DFT results

compound & space group & theory & result & measured \\
\hline
Au1 Bi1 Cs2 & No. 63 & r²SCAN+rVV10 & formation energy per atom -0.54 eV atom⁻¹ & - \\
Co1 Li4 O6 Ti1 & No. 12 & r²SCAN+U & net magnetic moment μ 0.00 μB per atom & - \\
Cu4 O5 & No. 12 & r²SCAN & formation energy per atom -0.61 eV atom⁻¹ & - \\
Ni3Sn-type MoRh$_{3}$ & - & r²SCAN & calculated energy gap 0.00 eV & - \\
LiGeIrO4 & Imma & r²SCAN & net magnetic moment μ 0.00 μB per atom & - \\
As3 I1 S6 & No. 2 & r²SCAN+rVV10 & formation energy per atom -0.04 eV atom⁻¹ & - \\
H2 O4 S1 & No. 15 & GGA-PBE & formation energy per atom -1.13 eV atom⁻¹ & H2 O4 S1 (phase not stated): formation enthalpy -193.1 kcal/mol (from rhombic sulfur and gaseous elements) \\
Ca3 O6 Pt1 Sr1 & No. 167 & r²SCAN & mean atomic volume 13.3 Å³ per atom & - \\